r2SCAN predicts that a neutral native Hg interstitial in thallium mercury selenide Tl2HgSe2 (No. 14) (30-atom cell) has a largest displacement of a host atom of 1.562 Å.
r2SCAN gives a neutral native Ge interstitial in Ti4GeC2P (No. 187) (32-atom cell) a largest displacement of a host atom of 1.741 Å.
r2SCAN gives a neutral vacancy on the Sn sublattice in ordered Sn0.5Si1.5GeC (No. 5) (32-atom cell) a largest displacement of a host atom of 0.477 Å.
r2SCAN predicts that neutral O in an interstitial position in Ge2C (No. 141) (30-atom cell) has a largest displacement of a host atom of 0.788 Å.
r2SCAN gives a neutral vacancy on the Br sublattice in rubidium sodium rhodium bromide Rb2NaRhBr6 (No. 164) (30-atom cell) a largest displacement of a host atom of 0.229 Å.
r2SCAN gives neutral C in an interstitial position in magnesium indium selenide MgIn5Se8 (No. 119) (28-atom cell) a largest displacement of a host atom of 1.743 Å.
r2SCAN gives neutral Cu in an interstitial position in MgNi2AsO6 (No. 146) (40-atom cell) (remark: doubtful) a largest displacement of a host atom of 0.269 Å.
r2SCAN predicts that a neutral Tl interstitial in TlSbTeO6 (P312) (27-atom cell) has a largest displacement of a host atom of 0.345 Å.
r2SCAN gives a neutral vacancy on the Ta sublattice (next to 4 Mo and 10 Ta) in Ta-Mo compound Ta3Mo (No. 129) (32-atom cell) a largest displacement of a host atom of 0.074 Å.
r2SCAN gives a neutral vacancy on the O sublattice in barium iron bismuth oxide Ba2FeBiO6 (No. 139) (30-atom cell) (remark: not the ground state) a largest displacement of a host atom of 0.232 Å.
r²SCAN+D3(BJ) gives a neutral native Sb interstitial in Bi2InSb3Te9 (No. 156) (45-atom cell) a largest displacement of a host atom of 3.362 Å.
r2SCAN predicts that a neutral O interstitial in RuCuAl3 (I4mm) (25-atom cell) has a largest displacement of a host atom of 0.539 Å.
r2SCAN gives neutral Ar in an interstitial position in potassium magnesium cadmium arsenide KMg2Cd2As3 (No. 166) (32-atom cell) a largest displacement of a host atom of 0.538 Å.
r2SCAN predicts that a neutral vacancy on the Ga sublattice in ordered Ga0.5Al1.5NAs (No. 6) (32-atom cell) has a largest displacement of a host atom of 0.461 Å.
r2SCAN predicts that a neutral vacancy on the Sn sublattice (site 2 of 2) in GeSiCSn (No. 6) (32-atom cell) has a largest displacement of a host atom of 0.557 Å.
r2SCAN gives a neutral native Rb interstitial in rubidium sodium platinum fluoride RbNaPtF6 (No. 149) (27-atom cell) a largest displacement of a host atom of 0.294 Å.
r2SCAN predicts that a neutral H interstitial in FeZnSnO4 (Imma) (28-atom cell) has a largest displacement of a host atom of 0.462 Å.
r2SCAN gives neutral N in an interstitial position in Ir-Rh-Al compound Ir5RhAl6 (No. 65) (36-atom cell) a largest displacement of a host atom of 0.241 Å.
r2SCAN gives neutral Cu in an interstitial position in barium strontium rhenium oxide Ba2SrReO6 (No. 12) (30-atom cell) a largest displacement of a host atom of 0.576 Å.
PBEsol gives a neutral H interstitial in PuO2 (Fm-3m) (24-atom cell) a largest displacement of a host atom of 0.165 Å.
r2SCAN gives a neutral vacancy on the Na sublattice in potassium sodium gold phosphide KNa2Au3P2 (No. 166) (32-atom cell) a largest displacement of a host atom of 0.317 Å.
r2SCAN predicts that a neutral native In interstitial in ordered In0.75Al0.25P0.25As0.75 (No. 6) (32-atom cell) has a largest displacement of a host atom of 0.244 Å.
r²SCAN+D3(BJ) predicts that a neutral native Hf interstitial in ordered HfS0.25Se1.75 (No. 6) (24-atom cell) has a largest displacement of a host atom of 0.080 Å.
r2SCAN predicts that a neutral Si antisite on the Au site in BaAu2SiSe4 (No. 23) (32-atom cell) has a largest displacement of a host atom of 0.801 Å.
r2SCAN predicts that a neutral Mg antisite on the Pd site (site 1 of 3) in Mg-Pd-Sn compound Mg2Pd3Sn2 (No. 160) (28-atom cell) has a largest displacement of a host atom of 0.240 Å.
r2SCAN predicts that a neutral vacancy on the P sublattice in GaBNP (No. 26) (32-atom cell) has a largest displacement of a host atom of 0.409 Å.
r2SCAN gives neutral H in an interstitial position in Ta-Nb compound TaNb2 (No. 65) (24-atom cell) a largest displacement of a host atom of 0.075 Å.
HSE06 gives a neutral Al vacancy (next to 1 N) in Al5NP4 (I-4) (30-atom cell) a largest displacement of a host atom of 1.050 Å.
r2SCAN gives a neutral Mg interstitial in Mg3Y3Au2Al (P-62m) (27-atom cell) (remark: doubtful: the result may have an error that comes from the set-up or the analysis) a largest displacement of a host atom of 2.130 Å.
r2SCAN gives a neutral In interstitial in Au2AgIn2 (Pmmn) (30-atom cell) a largest displacement of a host atom of 0.425 Å.
r²SCAN+D3(BJ) gives a neutral native Se interstitial in ordered Hf0.2Zr0.8Se2 (No. 12) (30-atom cell) a largest displacement of a host atom of 1.155 Å.
r2SCAN predicts that neutral He in an interstitial position in Hf4GePN2 (No. 187) (32-atom cell) has a largest displacement of a host atom of 0.258 Å.